* Mg2CdZn3Se6 (space group P3m1), +1% biaxial strain in the (11-20) plane: PBEsol strain normal to the (11-20) plane -0.935 %